Q: What does r2SCAN+D3(BJ)-ATM give for As substituting for Bi (site 1 of 2) in BiO2 (Pnna) (1 in 16)?
A: The substitution energy is 0.7 eV.

Task: estimate the MACE-MPA-0 (machine-learned potential) result for a (110)-oriented surface of Heusler HoCu2In (9.2 Å film).
Answer: surface energy 1.1 J/m²

Task: estimate the DFT-r2SCAN result for Fe2Pd5Au (Pbam).
Answer: density of states within about 0.4 eV of the Fermi level 0.747 states/eV per atom, spin polarisation near the Fermi level -59.12 % and largest spin moment on one atom 3.490 μB

Task: estimate the DFT-r2SCAN result for V_{Sn}[0] (site 2 of 2) in ordered Sn0.2Ge0.4Si0.4 (Imm2) (30-atom cell, from the pure elements).
Answer: formation energy 2.8 eV

Q: What does DFT-PBEsol give for a neutral Mg vacancy in MgMn2Pd5 (I4/mmm) (32-atom cell)?
A: The density of states within about 0.4 eV of the Fermi level is 0.605 states/eV per atom, the net spin moment of the cell is 0.000 μB and the largest spin moment on one atom is 3.752 μB.

Q: What does DFT-r2SCAN give for Ti3NSe (Cmcm)?
A: The density of states within about 0.2 eV of the Fermi level is 0.632 states/eV per atom.

Q: What does DFT-r2SCAN give for Y3PbC (Pm-3m)?
A: The volume is 24 Å³ per atom.

Q: What does DFT-PBEsol give for La2ZnAs4 (P-4m2)?
A: The density of states within about 0.4 eV of the Fermi level is 0.273 states/eV per atom.